Rb4K2AsP (space group C2/m) by HSE06 -> mean distance from As to its 11 nearest neighbours 3.676 Å, mean distance from P to its 11 nearest neighbours 3.645 Å